DFT results

With DFT-r2SCAN, we obtain for LaPd₂Zn₉ in I4₁/amd a quadrupole coupling size (Pd) of 57.4 MHz and a highest NQR line (Pd) of 15.9 MHz. Calculations on Hf₆C₃O₂N in C2/m with DFT-r2SCAN yield a quadrupole coupling size (N) of 0.413 MHz and a highest NQR line (N) of 0.336 MHz. With r2SCAN+U, we obtain for BaYCuCoO₅ in P4/nmm a quadrupole coupling size (Co) of 199 MHz and a highest NQR line (Co) of 42.6 MHz. With r2SCAN+rVV10, we obtain for CaZrSb₂ in R3̄m a quadrupole coupling size (Zr) of 11.6 MHz, a highest NQR line (Zr) of 3.49 MHz, a field gradient Vzz (Sb) of -3.42 ×10²¹ V/m², a field gradient's asymmetry (Sb) of 0.00, a quadrupole coupling size (Sb) of 44.9 MHz and a highest NQR line (Sb) of 13.5 MHz. With DFT-r2SCAN, we obtain for La₂Pd₆Cu in C2/m a quadrupole coupling size (Cu) of 24.0 MHz and a highest NQR line (Cu) of 12.2 MHz. Calculations on BaCoRhGe₂ in I4̄m2 with DFT-r2SCAN yield a quadrupole coupling size (Co) of 23.5 MHz, a highest NQR line (Co) of 5.03 MHz, a field gradient Vzz (Rh) of 1.16 ×10²¹ V/m², a field gradient's asymmetry (Rh) of 0.15, a field gradient Vzz (Ge) of 4.44 ×10²¹ V/m² and a field gradient's asymmetry (Ge) of 0.23. With DFT-r2SCAN, we obtain for KCa(CO3)F in P-6m2 a quadrupole coupling size (O) of 6.69 MHz, a highest NQR line (O) of 1.80 MHz, a field gradient Vzz (F) of 0.79 ×10²¹ V/m² and a field gradient's asymmetry (F) of 0.00. Calculations on V₆PtGe in Pm3̄ with DFT-r2SCAN yield a quadrupole coupling size (Ge) of 2.38 MHz and a highest NQR line (Ge) of 0.397 MHz. Calculations on BaLaNi₂As₂ in P3̄m1 with DFT-r2SCAN yield a quadrupole coupling size (La) of 20.2 MHz, a highest NQR line (La) of 4.33 MHz, a field gradient Vzz (Ni) of 3.54 ×10²¹ V/m², a field gradient's asymmetry (Ni) of 0.00, a quadrupole coupling size (Ni) of 13.9 MHz and a highest NQR line (Ni) of 6.93 MHz. Calculations on CaNiIrGe₂ in I4̄m2 with DFT-r2SCAN yield a quadrupole coupling size (Ni) of 9.89 MHz, a highest NQR line (Ni) of 4.95 MHz, a field gradient Vzz (Ge) of -5.64 ×10²¹ V/m², a field gradient's asymmetry (Ge) of 0.67, a quadrupole coupling size (Ge) of 26.7 MHz and a highest NQR line (Ge) of 4.29 MHz. Calculations on Mg₂CuZn₃ in P6₃/mmc with DFT-r2SCAN yield a quadrupole coupling size (Cu) of 11.5 MHz, a highest NQR line (Cu) of 5.77 MHz, a field gradient Vzz (Zn) of 2.41 ×10²¹ V/m², a field gradient's asymmetry (Zn) of 0.54, a quadrupole coupling size (Zn) of 7.12 MHz and a highest NQR line (Zn) of 2.03 MHz. With DFT-r2SCAN, we obtain for SrCaPdGa in Amm2 a quadrupole coupling size (Ca) of 1.48 MHz, a highest NQR line (Ca) of 0.294 MHz, a field gradient Vzz (Pd) of 7.93 ×10²¹ V/m², a field gradient's asymmetry (Pd) of 0.84, a quadrupole coupling size (Pd) of 127 MHz and a highest NQR line (Pd) of 34.4 MHz. Calculations on CsCo₂P₆O₁₈ in C2/m with r2SCAN+U yield a quadrupole coupling size (Co) of 110 MHz and a highest NQR line (Co) of 21.5 MHz. Calculations on Ag₆InO₈Cl in Fm3̄m with DFT-r2SCAN yield a quadrupole coupling size (O) of 4.91 MHz and a highest NQR line (O) of 1.47 MHz. Calculations on NiGaCm₃S₇ in P6₃ with DFT-r2SCAN yield a quadrupole coupling size (Ga) of 0.501 MHz and a highest NQR line (Ga) of 0.254 MHz. With DFT-r2SCAN, we obtain for Hf3Ni2Ru in P4/mmm a quadrupole coupling size (Ru) of 14.9 MHz and a highest NQR line (Ru) of 4.48 MHz. Calculations on NiInCr₄S₈ in F4̄3m with DFT-r2SCAN yield a quadrupole coupling size (In) of 43.3 MHz, a highest NQR line (In) of 7.21 MHz, a field gradient Vzz (Cr) of -0.56 ×10²¹ V/m², a field gradient's asymmetry (Cr) of 0.43, a quadrupole coupling size (Cr) of 2.03 MHz and a highest NQR line (Cr) of 1.04 MHz. With DFT-r2SCAN, we obtain for LaPd₄Au₂ in I4/mmm a quadrupole coupling size (Pd) of 167 MHz and a highest NQR line (Pd) of 48.8 MHz. With DFT-r2SCAN, we obtain for CsMgVO₄ in P2₁/m a quadrupole coupling size (Mg) of 7.17 MHz, a highest NQR line (Mg) of 2.08 MHz, a field gradient Vzz (V) of 4.85 ×10²¹ V/m², a field gradient's asymmetry (V) of 0.19, a quadrupole coupling size (V) of 6.09 MHz and a highest NQR line (V) of 1.30 MHz. With r2SCAN+rVV10, we obtain for KTl₃Th₂Te₆ in C2/m a quadrupole coupling size (Th) of 827 MHz and a highest NQR line (Th) of 234 MHz. With DFT-r2SCAN, we obtain for Ti₄CuZnC₂ in P6̄m2 a quadrupole coupling size (Zn) of 31.5 MHz, a highest NQR line (Zn) of 9.45 MHz, a field gradient Vzz (C) of 0.16 ×10²¹ V/m² and a field gradient's asymmetry (C) of 0.00. With DFT-r2SCAN, we obtain for ZrTiN in C2/m a quadrupole coupling size (Ti) of 3.05 MHz, a highest NQR line (Ti) of 0.585 MHz, a field gradient Vzz (N) of -0.36 ×10²¹ V/m², a field gradient's asymmetry (N) of 0.27, a quadrupole coupling size (N) of 0.178 MHz and a highest NQR line (N) of 0.145 MHz. Calculations on EuIn₂ in P6₃/mmc with DFT-r2SCAN yield a quadrupole coupling size (In) of 82.9 MHz and a highest NQR line (In) of 13.8 MHz. With DFT-r2SCAN, we obtain for SrPdGeSi₂ in I4mm a quadrupole coupling size (Pd) of 22.9 MHz, a highest NQR line (Pd) of 6.87 MHz, a field gradient Vzz (Ge) of -6.17 ×10²¹ V/m², a field gradient's asymmetry (Ge) of 0.00, a quadrupole coupling size (Ge) of 29.3 MHz and a highest NQR line (Ge) of 4.88 MHz.